DFT results

r2SCAN+rVV10 run on amorphous HfO2 surface with an OH density of 6.7 nm⁻², reaction Hf(NEtMe)4 → HfC12H32N4(H)* (in which the surface's O-H bond parts, with what it took from the surface in brackets; Hf(NEtMe)4 = tetrakis(ethylmethylamido)hafnium) at a full inhibitor layer of acetylacetone (enol) (bound by Hacac + OH* → C5H7O2* + H2O; 3.3 per nm²), less one molecule per cell,, supercell area of 1.19 nm² (remark: one patch of a glass that a learned potential made) finished: TS bond length of the reacting N–H pair = 1.20 Å, TS bond length of the reacting O–H pair = 1.34 Å, TS bond length of the reacting Hf–O pair = 4.47 Å